Pd₁₅Sn₄Te (space group P4/mmm) / r²SCAN / mean atomic volume 16.2 Å³/atom
LiSbS2 (space group C2/c) / r²SCAN / stiffness matrix element C11 45.8 GPa / stiffness matrix element C12 19.2 GPa / stiffness matrix element C13 33.8 GPa / stiffness matrix element C22 39.9 GPa / stiffness matrix element C23 9.6 GPa / stiffness matrix element C33 84.9 GPa
Y2Sc3PuS6 (space group C2/m) / r²SCAN / absolute local spin moment on Pu including SOC 4.74 μB / total spin moment (SOC included) 5.33 μB per formula unit
Y₃Mg₃Ir₂Cu (space group P6̄2m) / r²SCAN / spectral position of the reflectivity minimum 460 nm / dip reflectance 55 %
Y₃Fe₅O₁₂ garnet / r2SCAN+U / Y 4d orbital occupancy per atom 1.1 / centroid of the occupied Y 4d PDOS (E_VBM = 0) -3.23 eV / Fe 3d orbital occupancy per atom 5.7 / centroid of the occupied Fe 3d PDOS (E_VBM = 0) -5.32 eV / O 2p orbital occupancy per atom 5.1 / centroid of the occupied O 2p PDOS (E_VBM = 0) -2.66 eV
CrMn₂Rh (space group P4/mmm) / r²SCAN / interband imaginary permittivity ε″ at 0.5 eV 24 / interband imaginary permittivity ε″ at 0.75 eV 30 / interband imaginary permittivity ε″ at 1 eV 38 / interband imaginary permittivity ε″ at 1.25 eV 35 / interband imaginary permittivity ε″ at 1.5 eV 26 / interband imaginary permittivity ε″ at 2 eV 16
C₁₄H₁₉NO (space group Pc) / r2SCAN+rVV10 / electron effective mass along the a axis 1.2 m₀ / out-of-plane (⊥ ab) electron effective mass m* 12 m₀ / electron effective mass along b 14 m₀
Cs₂SiPo₃ (space group C2/m) / r2SCAN+rVV10 / E_hull 54 meV atom⁻¹ / atomisation energy per atom 2.91 eV atom⁻¹ / ρ_calc 5.62 g cm⁻³ / formation energy per atom including spin-orbit coupling -0.568 eV atom⁻¹
Rb₂TlBiO₄ (space group I4̄) / r²SCAN / ΔHf -1.19 eV atom⁻¹
SrAu2Ge (space group Cmcm) / r²SCAN / mean Bader atomic volume of strontium 18.1 Å3 / mean Bader atomic volume of gold 25.7 Å3 / mean Bader atomic volume of germanium 18.4 Å3
LiCmW₂O₈ (space group P1̄) / r²SCAN / dNN(W–O) 1.75 Å / dNN(Li–O) 1.92 Å / minimum Cm–O interatomic distance 2.39 Å
Na₂NiRhF₈ (space group Cmmm) / r2SCAN+U shifted to the HSE06 gap / direct absorption edge (α = 10 μm⁻¹) 3.57 eV / direct optical absorption coefficient α at λ = 589 nm 0.028 per μm / limiting efficiency of a 0.5-micrometre-thick solar cell based on the direct absorption spectrum 14.9 %
VTe₅ (space group Cmcm) / r2SCAN+rVV10 / V 3d orbital occupancy per atom 3.9 / occupied V 3d band center relative to the Fermi level -2.02 eV / Te 5s orbital occupancy per atom 1.9 / occupied Te 5s band center relative to the Fermi level -11.72 eV / Te 5p orbital occupancy per atom 4.1 / occupied Te 5p band center relative to the Fermi level -3.43 eV
RbHgPaCl₆ (space group P3̄1c) / r2SCAN+rVV10 / calculated lowest direct energy gap with spin–orbit effects 0.89 eV
SrLa3Cr4O12 (space group Cm) / HSE06 / calculated electronic band gap 0.00 eV
scandium monogermanide (ScGe) (space group Cmcm) / r²SCAN / smallest germanium–germanium separation d_min 2.57 Å / dNN(Sc–Ge) 2.77 Å